Computed values

crystal, case, theory, remark, ¹⁷O QCC (C_Q) [MHz]
low-density amorphous InGaZnO4 (5.53 g/cm³), "O atom (bonded to 1 Ga and 2 Zn; 3.69 Å from the defect) at an O vacancy (charge 0; the missing O was bonded to 2 Ga and 2 Zn; nearest metals Ga at 1.2 Å, Zn at 1.8 Å, Zn at 1.9 Å, Ga at 2.6 Å and Ga at 2.9 Å)", LAK on r2SCAN geometries, such values missed their lab check; a learned potential made the glass, 4.77